According to r2SCAN+rVV10, BBrMg$_2$N$_2$ in C2/c, #15 has an E$_f$ of -1.29 eV atom⁻¹.

At the r2SCAN level, Al$_3$Ge$_2$NiY$_3$ in P-62m, #189 shows an E$_f$ of -0.81 eV atom⁻¹.

According to r2SCAN, SnGe7 in P-43m has an E$_f$ of 0.04 eV atom⁻¹.

At the r2SCAN level, AlSiTe in R-3m, #166 shows an E$_f$ of -0.31 eV atom⁻¹.